Task: estimate the ωB97M-V//r2SCAN+rVV10 result for atomic O adsorbed on fluorinated monoclinic ZrO2(-111), with 18.0 F per nm² (θ = 0.75 nm⁻²) (remark: not checked against measurements; the surface is metastable, as it has a lower form; a bond of the surface opens).
Answer: electronic adsorption energy ΔE_ads, exothermic negative -1.59 eV and Ead referenced to 0.5 O2 1.08 eV

Q: What does rev-vdW-DF2//r2SCAN+rVV10 give for AlEt3 adsorbed on a free sheet of graphene (adsorbed without dissociation, 0.77/nm²) (remark: not checked against measurements; counts from the monomer, though the vapour can be largely dimers)?
A: The electronic adsorption energy ΔE_ads, exothermic negative is -0.68 eV.

Task: estimate the HSE06-D3//r2SCAN+rVV10 result for HfBr4 adsorbed on amorphous SiO2 with 2.1 OSiMe3 and 2.1 OH per nm² (adsorbed without dissociation, 0.69/nm²) (remark: not checked against measurements; distant slab atoms move, so it may depend on the cell's size; one small patch, and a learned potential made the glass; the surface is metastable, as it has a lower form).
Answer: electronic adsorption energy ΔE_ads, exothermic negative -1.64 eV

Task: estimate the HSE06-D3//r2SCAN+rVV10 result for atomic H adsorbed on Si(110), with one H on each top Si atom (θ = 0.80 nm⁻²) (remark: not checked against measurements; at best metastable, as a reacted form is lower in r2SCAN+rVV10; a bond of the surface opens).
Answer: electronic adsorption energy ΔE_ads, exothermic negative -0.87 eV and Ead referenced to 0.5 H2 1.40 eV

Q: What does ωB97M-V//r2SCAN+rVV10 give for hexafluoroacetylacetone (enol) adsorbed on bare anatase TiO2(101) (adsorbed without dissociation, 0.86/nm²) (remark: not checked against measurements; at best metastable, as a reacted form is lower in r2SCAN+rVV10)?
A: The electronic adsorption energy ΔE_ads, exothermic negative is -1.34 eV.

Q: What does r2SCAN+rVV10//rev-vdW-DF2 give for Ru(EtCp)2 adsorbed on Ru(0001) precovered with 1.3 (EtCp) per nm² (1.59 nm² of surface per periodic cell) (remark: the same calculation in rev-vdW-DF2 missed its lab check on clean surfaces)?
A: The adsorbate binding energy (negative = attractive) is -1.44 eV and the ΔΔE_ads vs. clean surface (positive = weaker binding) is 0.39 eV.

Q: What does r2SCAN+rVV10 give for Si(nPr)(OMe)3 adsorbed on amorphous Si3N4 with 4.3 NH2 and 4.3 NH per nm² (adsorbed without dissociation, 0.43/nm²) (remark: not checked against measurements; one small patch, and a learned potential made the glass; the surface is metastable, as it has a lower form)?
A: The electronic adsorption energy ΔE_ads, exothermic negative is -0.88 eV.

Task: estimate the rev-vdW-DF2 result for CH3CCH* on Al-terminated θ-CuAl2(001) (remark: this method missed its lab check).
Answer: adsorbate binding energy (negative = attractive) -2.21 eV and formation energy w.r.t. CH4(g) + H2(g) 2.62 eV

Task: estimate the ωB97M-V//r2SCAN+rVV10 result for MeOH adsorbed on amorphous HfO2 with 6.7 F per nm² (adsorbed without dissociation, 0.84/nm²) (remark: not checked against measurements; one small patch, and a learned potential made the glass; the surface is metastable, as it has a lower form; a bond of the surface opens).
Answer: electronic adsorption energy ΔE_ads, exothermic negative -1.46 eV

Task: estimate the rev-vdW-DF2//r2SCAN+rVV10 result for Al(OiPr)3 adsorbed on hydroxylated α-Al2O3(0001), with 15.3 bridging OH per nm² (adsorbed without dissociation, 0.73/nm²) (remark: not checked against measurements; counts from the monomer, though the vapour can be largely dimers).
Answer: electronic adsorption energy ΔE_ads, exothermic negative -2.75 eV

Task: estimate the rev-vdW-DF2 result for SiH3 adsorbed at the bare (100) facet of TiN (adsorbed without dissociation, 0.86/nm²) (remark: the same calculation in r2SCAN+rVV10 missed its lab check; the program warned about an electronic state).
Answer: electronic adsorption energy ΔE_ads, exothermic negative -2.03 eV

Task: estimate the r2SCAN+rVV10 result for NH2 adsorbed on OH-terminated 4H-SiC(0001), with one OH on each top Si atom (adsorbed without dissociation, 1.02/nm²) (remark: not checked against measurements; an idealized termination).
Answer: electronic adsorption energy ΔE_ads, exothermic negative -0.35 eV

Q: What does ωB97M-V//r2SCAN+rVV10 give for TiF4 adsorbed on the clean, buckled-dimer Ge(100)-p(2×2) surface (adsorbed without dissociation, 0.78/nm²) (remark: the same calculation in r2SCAN+rVV10 missed its lab check)?
A: The electronic adsorption energy ΔE_ads, exothermic negative is -0.60 eV.

Task: estimate the r2SCAN+rVV10 result for hexafluoroacetylacetone (enol) adsorbed on Si0.5Ge0.5(100), with OH on each dimer's Si and H on its Ge, on alternate sides of the row (coverage 0.82 per nm², intact) (remark: not checked against measurements; one random arrangement of the alloy; at best metastable, as a reacted form is lower in r2SCAN+rVV10).
Answer: electronic adsorption energy ΔE_ads, exothermic negative -0.64 eV

Q: What does optB88-vdW//rev-vdW-DF2 give for SiFI3 adspecies on the Si termination of NiSi2(111) (remark: the same calculation in rev-vdW-DF2 missed its lab check)?
A: The adsorbate binding energy (negative = attractive) is -0.81 eV and the formation energy referenced to gas-phase HF, SiH4, HI and H2 is -4.08 eV.

Q: What does r2SCAN+rVV10//rev-vdW-DF2 give for H2 adsorbed on Ir(111) precovered with 1.2 (EtCp) per nm² (1.61 nm² cell) (remark: the same calculation in rev-vdW-DF2 missed its lab check on clean surfaces)?
A: The adsorbate binding energy (negative = attractive) is -0.09 eV.

Q: What does RPBE//rev-vdW-DF2 give for Mo(111) with adsorbed SiCl2 (remark: the same calculation in rev-vdW-DF2 missed its lab check; some starts fell apart, so it may be short-lived)?
A: The adsorbate binding energy (negative = attractive) is -2.62 eV and the E_form (ref. HCl(g), SiH4(g), H2(g)) is -2.70 eV.

Q: What does ωB97M-V//r2SCAN+rVV10 give for EtSH adsorbed on amorphous Si2N2O with 1.7 NH2, 3.4 OH and 3.4 NH per nm² (coverage 0.85 per nm², intact) (remark: not checked against measurements; one small patch, and a learned potential made the glass; the surface is metastable, as it has a lower form)?
A: The electronic adsorption energy ΔE_ads, exothermic negative is -0.55 eV.

Task: estimate the rev-vdW-DF2 result for Hf(OEt)4 adsorbed on bare β-Mo2N(001) (adsorbed without dissociation, 0.69/nm²) (remark: the same calculation in r2SCAN+rVV10 missed its lab check; counts from the monomer, though the vapour can be largely dimers; the surface is metastable, as it has a lower form).
Answer: electronic adsorption energy ΔE_ads, exothermic negative -3.99 eV

Q: What does RPBE//rev-vdW-DF2 give for AlI adspecies on the Al termination of Al3Ti(110) (remark: the same calculation in rev-vdW-DF2 missed its lab check)?
A: The adsorbate binding energy (negative = attractive) is -1.85 eV and the formation energy w.r.t. Al(s) + HI(g) + H2(g) is -1.44 eV.

Task: estimate the rev-vdW-DF2 result for HCN adsorbed on Al-terminated Al3Ta(110) (remark: this method missed its lab check).
Answer: adsorbate binding energy (negative = attractive) -1.33 eV and E_form (ref. CH4(g), NH3(g), H2(g)) 1.88 eV

Task: estimate the RPBE//rev-vdW-DF2 result for cyclo[CH2CH2CH2CH2CH2](ads) on Cu(111) (remark: the same calculation in rev-vdW-DF2 missed its lab check).
Answer: adsorbate binding energy (negative = attractive) 0.31 eV and formation energy w.r.t. CH4(g) + H2(g) 4.41 eV

Task: estimate the r2SCAN+rVV10 result for H2 adsorbed on bare AlN(10-10) (coverage 1.08 per nm², intact) (remark: not checked against measurements; at best metastable, as a reacted form is lower in r2SCAN+rVV10).
Answer: electronic adsorption energy ΔE_ads, exothermic negative -0.28 eV

Q: What does r2SCAN+rVV10//rev-vdW-DF2 give for CH3CH2CH3 adsorbed on Ni/Si-terminated NiSi(111) (remark: the same calculation in rev-vdW-DF2 missed its lab check)?
A: The adsorbate binding energy (negative = attractive) is -0.36 eV and the formation energy w.r.t. CH4(g) + H2(g) is 1.15 eV.

Q: What does RPBE-D3//r2SCAN+rVV10 give for BF3 adsorbed on a clean amorphous InGaZnO4 surface (adsorbed without dissociation, 0.86/nm²) (remark: not checked against measurements; one small patch, and a learned potential made the glass)?
A: The electronic adsorption energy ΔE_ads, exothermic negative is -1.34 eV.

Task: estimate the vdW-DF2 result for SiMe3(NMe2) adsorbed on bare Co(0001) (coverage 1.19 per nm², intact) (remark: the same calculation in r2SCAN+rVV10 missed its lab check).
Answer: electronic adsorption energy ΔE_ads, exothermic negative -0.60 eV

Task: estimate the optB88-vdW//rev-vdW-DF2 result for HCN on the γ-TiAl(110) surface terminated by Al (remark: the same calculation in rev-vdW-DF2 missed its lab check).
Answer: adsorbate binding energy (negative = attractive) -2.53 eV and E_form (ref. CH4(g), NH3(g), H2(g)) 0.57 eV

Task: estimate the rev-vdW-DF2//r2SCAN+rVV10 result for RuCp2 adsorbed on a free monolayer of MoS2 (adsorbed without dissociation, 0.72/nm²) (remark: not checked against measurements).
Answer: electronic adsorption energy ΔE_ads, exothermic negative -0.44 eV

Q: What does optB88-vdW//rev-vdW-DF2 give for CH2CHCCH on Si-terminated hexagonal MoSi2(10-11) (remark: the same calculation in rev-vdW-DF2 missed its lab check)?
A: The adsorbate binding energy (negative = attractive) is -3.39 eV and the formation energy w.r.t. CH4(g) + H2(g) is 3.40 eV.

Q: What does rev-vdW-DF2 give for HCl adsorbed on Si-terminated TaSi2(10-12) (remark: this method missed its lab check)?
A: The adsorbate binding energy (negative = attractive) is -0.24 eV.

Q: What does RPBE//rev-vdW-DF2 give for CO2 adsorbed on N-terminated ε-TaN(10-11) (remark: the same calculation in rev-vdW-DF2 missed its lab check)?
A: The adsorbate binding energy (negative = attractive) is -1.56 eV and the E_form (ref. H2O(g), CH4(g), H2(g)) is 0.46 eV.

Q: What does optB88-vdW//rev-vdW-DF2 give for cyclo[CH2CH2CH2CH2CH2CH2]* on Ru/Si-terminated CsCl-type RuSi(110) (remark: the same calculation in rev-vdW-DF2 missed its lab check)?
A: The adsorbate binding energy (negative = attractive) is -0.64 eV and the formation energy w.r.t. CH4(g) + H2(g) is 3.19 eV.